Calculated properties

LaPdPtGa2 (space group P4/nmm)
functional: r²SCAN
resistivity–mean free path product along the worst axis: 37.9 ×10⁻¹⁶ Ω m²

VCuSb (space group I4/mmm)
functional: r²SCAN
average volume of vanadium atoms by Bader partitioning: 11.6 Å³
average volume of copper atoms by Bader partitioning: 14.3 Å³
average volume of antimony atoms by Bader partitioning: 24.4 Å³

RbNaCuBr$_4$ (space group P$\bar{1}$, no. 2)
functional: r2SCAN+U+rVV10
maximum spin moment within an atomic sphere: 0.48 μB

Sc$_4$Cu$_3$Ag (space group Pmmm, no. 47)
functional: r²SCAN
absorption cross section per unit volume of a small sphere in water from 400 to 700 nm: 26 μm²/μm³
absorption cross section per unit volume of a small sphere in water from 700 to 1350 nm: 9.5 μm²/μm³

CuInSe$_2$ (space group P3m1, no. 156)
functional: r2SCAN+rVV10
average Bader charge of Cu: 0.41 e
average Bader charge of In: 1.06 e
average Bader charge of Se: -0.73 e

LaNiB$_4$ (space group I4/mmm, no. 139)
functional: r²SCAN
real part of the dielectric function at 633 nm: 1.3
optical dielectric constant (imaginary part, 633 nm): 14

Na$_2$PbNpBr$_8$ (space group P2/m, no. 10)
functional: HSE06
computed smallest valence-to-conduction band separation at the same k-point: 1.75 eV

Sc$_5$Pd$_4$Ag (space group P4/mmm, no. 123)
functional: r²SCAN
reflectance dip wavelength: 440 nm
reflectance at the local minimum of the reflection spectrum: 22 %

PbMgO$_3$ (space group R3c, no. 161)
functional: r2SCAN shifted to the HSE06 gap
n(0): 2.23
optical dielectric constant: 4.99
refractive index at 589 nm: 2.47
Δn (long-wavelength limit): 0.103
double refraction for 589 nm light: 0.154
direct absorption onset at α = 1 μm⁻¹: 2.21 eV

Mg$_3$ScS$_4$ (space group I4/mmm, no. 139)
functional: r²SCAN
resistivity–mean free path product along the worst axis: 262 ×10⁻¹⁶ Ω m²

Mn$_3$IBr$_7$ (space group Cm, no. 8)
functional: r2SCAN+U+rVV10
density of electronic states at ε$_F$: 0.53 per eV per atom

AgNi2IO6 (space group R3)
functional: r2SCAN+U
magnitude of the spin contribution to the nickel magnetic moment in the presence of SOC: 1.69 μB

Rb$_2$SmAcSe$_4$ (space group P2/m, no. 10)
functional: r2SCAN+rVV10
effective mass of electrons: 0.59 m_0

MgPdIn$_4$ (space group Cmcm, no. 63)
functional: r²SCAN
resistivity–mean free path product along the worst axis: 26.2 ×10⁻¹⁶ Ω m²

C$_{13}$H$_{16}$ClNOS (space group P$\bar{1}$, no. 2)
functional: r2SCAN+rVV10
E$_{form}$: -0.15 eV/atom

Pb$_4$AtBr$_7$ (space group P3m1, no. 156)
functional: r2SCAN+rVV10
main component V$_{zz}$ of the EFG tensor at At: 20.3 ×10²¹ V/m²
EFG asymmetry (At): 0.00

Ni$_2$VTeSe$_2$ (space group P2$_1$/m, no. 11)
functional: r2SCAN+rVV10
average Bader charge of Ni: 0.06 e
average Bader charge of V: 1.27 e
average Bader charge of Te: -0.23 e
average Bader charge of Se: -0.58 e

CoCu$_{14}$In (space group Amm2, no. 38)
functional: r²SCAN
first-neighbor distance r(Cu–Cu): 2.50 Å
nearest-neighbour Co–Cu distance: 2.54 Å
nearest-neighbour Cu–In distance: 2.57 Å

Zr$_2$TaGe$_2$ (space group P4/mbm, no. 127)
functional: r²SCAN
remark: metallic, and in good metals electrons carry most of the heat
Pugh's ratio B/G: 1.55
longitudinal elastic wave velocity (v$_l$): 5.62 km s⁻¹
transverse sound velocity: 3.31 km s⁻¹
Debye-averaged speed of sound: 3.67 km s⁻¹
θ$_D$: 414 K
minimum lattice thermal conductivity: 0.98 W/(m·K)

Sc$_6$Ge$_2$PTe$_3$ (space group C2/m, no. 12)
functional: r²SCAN
shear modulus μ: 50.5 GPa
Young's modulus E: 124 GPa
Poisson ratio (ν): 0.23
mass per unit volume: 5.01 g/cc
modulus of hydrostatic compression: 76.4 GPa
universal anisotropic index: 0.36

In$_2$SbTe (space group P4/mmm, no. 123)
functional: r2SCAN+rVV10
E$_{form}$: -0.25 eV/atom

KPdF$_5$ (space group C2/c, no. 15)
functional: r²SCAN
main component V$_{zz}$ of the EFG tensor at K: -1.15 ×10²¹ V/m²
EFG asymmetry (K): 0.53
magnitude of e²qQ/h at the K site: 1.68 MHz
highest K NQR frequency: 0.878 MHz

MnV$_2$SbO$_8$ (space group Cmmm, no. 65)
functional: r2SCAN with spin–orbit coupling
Mn orbital magnetic moment (spin quantization axis along b): -0.017 μB
V orbital magnetic moment (spin quantization axis along b): -0.020 μB
μ$_{orb}$ of Mn (spins ∥ c): -0.015 μB
μ$_{orb}$ of V (spins ∥ c): -0.019 μB

KCdIn$_6$ (space group P4/mmm, no. 123)
functional: r²SCAN
density of electronic states at ε$_F$: 0.28 per eV per atom

Mg$_2$Cr$_3$O$_8$ (space group P6$_3$mc, no. 186)
functional: r2SCAN+U shifted to the HSE06 gap
n(0): 2.34
optical dielectric constant: 5.47
refractive index at 589 nm: 2.80
Δn (long-wavelength limit): 0.398
double refraction for 589 nm light: 0.702
direct absorption onset at α = 1 μm⁻¹: 2.15 eV

C8H12BiCu2I5N4 (space group P-1)
functional: r2SCAN+rVV10 shifted to the HSE06 gap
n (λ = 589 nm, E nearly ⊥ ab): 2.09
principal refractive index at 589 nm (9° from b): 2.11
n(589 nm) at 4° from the a axis: 2.21

Ba2OsH6 (space group Fm-3m)
functional: r²SCAN
energy above hull (E$_{hull}$): 0.0 meV/atom
crystal binding energy relative to isolated atoms: 3.56 eV/atom
mass per unit volume: 5.98 g/cc
ΔH$_f$ (incl. SOC): -0.648 eV/atom

BiIrBr6 (space group C2), 193Ir Mössbauer spectrum
functional: r2SCAN+rVV10
iridium isomer shift referenced to metallic iridium: -1.99 mm/s

K$_3$GeO$_3$(NH$_2$) (space group P$\bar{1}$, no. 2)
functional: r2SCAN shifted to the HSE06 gap
direct absorption onset at α = 1 μm⁻¹: 5.38 eV
computed absorption edge offset above E$_g$: 0.37 eV
direct absorption onset at α = 10 μm⁻¹: 5.97 eV
α at 589 nm (direct transitions only): 0.00 per μm
theoretical maximum power conversion efficiency of a 0.5 μm thick solar cell from direct absorption: 0.0 %

CsMnPuCl$_6$ (space group P312, no. 149)
functional: r2SCAN+U
Mn atomic magnetic moment μ(Mn): 4.51 μB
Pu atomic magnetic moment μ(Pu): -4.71 μB
Cl atomic magnetic moment μ(Cl): 0.04 μB

V$_4$FeRh$_4$ (space group I4/mmm, no. 139)
functional: r²SCAN
E$_{form}$: -0.28 eV/atom

C$_2$H$_3$O$_3$PPb (space group R$\bar{3}$, no. 148)
functional: r2SCAN+rVV10
average volume of lead atoms by Bader partitioning: 24.4 Å³
average volume of hydrogen atoms by Bader partitioning: 7.2 Å³
average volume of carbon atoms by Bader partitioning: 14.9 Å³
average volume of phosphorus atoms by Bader partitioning: 3.4 Å³
average volume of oxygen atoms by Bader partitioning: 15.8 Å³